First-principles data

Task: estimate the r²SCAN result for ThGa2 [I41/amd] (ε_biax = +1.6% in the (001) plane, all other strains zero).
Answer: nearest-neighbor distance averaged over all atoms 2.716 Å, distance from thorium to the closest atom in its first coordination shell 3.256 Å and longest Th bond length in the first coordination shell 3.301 Å

Q: What does PBEsol give for a freestanding sheet of WMoO6 (-0.75% in-plane biaxial strain)?
A: The nearest-neighbor distance averaged over all atoms is 1.778 Å, the vertical distance between the top and bottom atoms is 6.385 Å, the distance from tungsten to the closest atom in its first coordination shell is 1.697 Å and the longest W bond length in the first coordination shell is 1.966 Å.

Q: What does PBEsol give for Mg3ZnS2Se2 [P3m1] (on the lattice of Cd3ZnS2Se2)?
A: The nearest-neighbor distance averaged over all atoms is 2.509 Å and the average Mg-site bond length (4 nearest neighbors) is 2.553 Å.

Q: What does PBE give for GeBiSbTe4 [C2/m] (ε_biax = +2% in the (001) plane, all other strains zero)?
A: The nearest-neighbor distance averaged over all atoms is 2.989 Å, the distance from bismuth to the closest atom in its first coordination shell is 3.102 Å and the longest Bi bond length in the first coordination shell is 3.451 Å.

Task: estimate the PBE result for W6MoN7 [Cm] (+1% uniaxial strain along [010], other dimensions held).
Answer: nearest-neighbor distance averaged over all atoms 2.183 Å, distance from nitrogen to the closest atom in its first coordination shell 2.149 Å and longest N bond length in the first coordination shell 2.259 Å

Q: What does rev-vdW-DF2 give for GeY2Sb2Te7 [P3m1] (cell parameters taken from GeBi2Sb2Te7)?
A: The nearest-neighbor distance averaged over all atoms is 3.020 Å and the average Y-site bond length (6 nearest neighbors) is 3.083 Å.

Task: estimate the PBE result for Hf4C3N [Pm-3m] (ε_biax = +2.4% in the (001) plane, all other strains zero).
Answer: nearest-neighbor distance averaged over all atoms 2.310 Å, distance from hafnium to the closest atom in its first coordination shell 2.310 Å and longest Hf bond length in the first coordination shell 2.365 Å

Task: estimate the PBEsol result for NbVNi6 [C2/m] (+2% strain along the [001] axis, no transverse cell relaxation).
Answer: nearest-neighbor distance averaged over all atoms 2.495 Å, distance from niobium to the closest atom in its first coordination shell 2.550 Å and longest Nb bond length in the first coordination shell 2.594 Å

Task: estimate the PBE result for BiAlO3 [I4/mcm] (cell parameters taken from YAlO3).
Answer: nearest-neighbor distance averaged over all atoms 1.985 Å and average Bi-site bond length (8 nearest neighbors) 2.526 Å

Q: What does PBE give for CoPd [P-6m2] (cell parameters taken from CoFe)?
A: The nearest-neighbor distance averaged over all atoms is 2.418 Å and the average Pd-site bond length (12 nearest neighbors) is 2.436 Å.

Task: estimate the PBE result for MnFe2CoNi8 [P4/mmm] (-4.5% strain along the [001] axis, no transverse cell relaxation).
Answer: nearest-neighbor distance averaged over all atoms 2.446 Å, distance from iron to the closest atom in its first coordination shell 2.439 Å and longest Fe bond length in the first coordination shell 2.505 Å

Task: estimate the PBEsol result for SnPbS2 [P4/mmm] (+3% shear strain between [110] and [001]).
Answer: nearest-neighbor distance averaged over all atoms 2.913 Å, distance from lead to the closest atom in its first coordination shell 2.913 Å and longest Pb bond length in the first coordination shell 2.914 Å

Q: What does rev-vdW-DF2 give for Ge2Sc2Se5 [P-3m1] (cell parameters taken from Ge2Ga2Se5)?
A: The nearest-neighbor distance averaged over all atoms is 2.689 Å and the average Sc-site bond length (3 nearest neighbors) is 2.593 Å.

Task: estimate the PBE result for Ti4MoCN4 [Imm2] (+2.25% strain along the [010] axis, no transverse cell relaxation).
Answer: nearest-neighbor distance averaged over all atoms 2.129 Å, distance from molybdenum to the closest atom in its first coordination shell 2.165 Å and longest Mo bond length in the first coordination shell 2.186 Å

Q: What does LDA give for Hg2SnSe2Te [I4/mmm] (cell parameters taken from Pb2SnSe2Te)?
A: The nearest-neighbor distance averaged over all atoms is 2.963 Å and the average Hg-site bond length (6 nearest neighbors) is 3.053 Å.

Q: What does PBEsol give for InGeSbTe4 [I-4m2] (on the lattice of GaGeSbTe4)?
A: The nearest-neighbor distance averaged over all atoms is 2.890 Å and the average In-site bond length (6 nearest neighbors) is 2.936 Å.

Task: estimate the PBE result for Cs2CuF6 [Fm-3m] (-3% strain along the [111] axis, no transverse cell relaxation).
Answer: nearest-neighbor distance averaged over all atoms 2.162 Å, distance from cesium to the closest atom in its first coordination shell 3.181 Å and longest Cs bond length in the first coordination shell 3.246 Å

Q: What does PBE give for TiZn [Pm-3m] (cell parameters taken from MnZn)?
A: The nearest-neighbor distance averaged over all atoms is 2.617 Å and the average Ti-site bond length (8 nearest neighbors) is 2.617 Å.

Q: What does PBE give for Sn2GeSiO8 [Cmm2] (ε_biax = +2% in the (001) plane, all other strains zero)?
A: The nearest-neighbor distance averaged over all atoms is 1.904 Å, the distance from oxygen to the closest atom in its first coordination shell is 1.814 Å and the longest O bond length in the first coordination shell is 2.092 Å.

Task: estimate the PBEsol result for NiAs-type MoN [P63/mmc] (+4.5% shear strain between [1-100] and [11-20]).
Answer: nearest-neighbor distance averaged over all atoms 2.151 Å, distance from nitrogen to the closest atom in its first coordination shell 2.151 Å and longest N bond length in the first coordination shell 2.163 Å

Q: What does PBEsol give for Sn2ZrNbO6 [R3m] (cell parameters taken from Sn2ZrTiO6)?
A: The nearest-neighbor distance averaged over all atoms is 2.060 Å and the average Nb-site bond length (6 nearest neighbors) is 2.001 Å.

Task: estimate the PBE result for Li2PbMgP2O8 [P-3] (+1.6% strain along the [11-20] axis, no transverse cell relaxation).
Answer: nearest-neighbor distance averaged over all atoms 1.746 Å, distance from magnesium to the closest atom in its first coordination shell 2.117 Å and longest Mg bond length in the first coordination shell 2.145 Å

Q: What does PBEsol give for Ag3Pd3Sn2 [Pm] (cell parameters taken from Ag3Cu3Sn2)?
A: The nearest-neighbor distance averaged over all atoms is 2.722 Å and the mean radius of the first coordination shell around the palladium site is 2.820 Å.

Task: estimate the r²SCAN result for Sn2Si4C5Ge [Cm] (+4.5% shear strain between [010] and [100]).
Answer: nearest-neighbor distance averaged over all atoms 1.960 Å, distance from carbon to the closest atom in its first coordination shell 1.853 Å and longest C bond length in the first coordination shell 2.010 Å

Task: estimate the PBE result for YScO3 [P63/mmc] (+1.6% uniaxial strain along [1-100], other dimensions held).
Answer: nearest-neighbor distance averaged over all atoms 2.127 Å, distance from oxygen to the closest atom in its first coordination shell 2.080 Å and longest O bond length in the first coordination shell 2.330 Å

Q: What does PBE give for CoGa3 [P42/mnm] (+2% strain along the [100] axis, no transverse cell relaxation)?
A: The nearest-neighbor distance averaged over all atoms is 2.394 Å, the distance from gallium to the closest atom in its first coordination shell is 2.386 Å and the longest Ga bond length in the first coordination shell is 2.937 Å.

Q: What does PBE+D3(BJ) give for Al2SeS [R3m] (on the lattice of Ga2SeS)?
A: The nearest-neighbor distance averaged over all atoms is 2.392 Å and the average Al-site bond length (4 nearest neighbors) is 2.433 Å.

Task: estimate the r²SCAN result for Zr2TaNb2N5 [Imm2] (+3% uniaxial strain along [100], other dimensions held).
Answer: nearest-neighbor distance averaged over all atoms 2.224 Å, distance from nitrogen to the closest atom in its first coordination shell 2.205 Å and longest N bond length in the first coordination shell 2.346 Å

Q: What does r²SCAN give for CsSnBrI2 perovskite [P4/mmm] (ε_biax = +1.5% in the (001) plane, all other strains zero)?
A: The nearest-neighbor distance averaged over all atoms is 3.297 Å, the distance from iodine to the closest atom in its first coordination shell is 3.179 Å and the longest I bond length in the first coordination shell is 3.179 Å.

Task: estimate the PBEsol result for TiNbSi2 [Cmmm] (ε_biax = +2.4% in the (001) plane, all other strains zero).
Answer: nearest-neighbor distance averaged over all atoms 2.592 Å, distance from silicon to the closest atom in its first coordination shell 2.575 Å and longest Si bond length in the first coordination shell 2.995 Å

Q: What does PBE give for Mo6AlIn [Pm-3] (cell parameters taken from Nb6AlIn)?
A: The nearest-neighbor distance averaged over all atoms is 2.620 Å and the average Mo-site bond length (14 nearest neighbors) is 3.057 Å.

Task: estimate the PBEsol result for a sheet of SbInSe2Te (on the lattice of SbGaSe2Te).
Answer: nearest-neighbor distance averaged over all atoms 2.804 Å, vertical distance between the top and bottom atoms 6.931 Å and average In-site bond length (6 nearest neighbors) 2.773 Å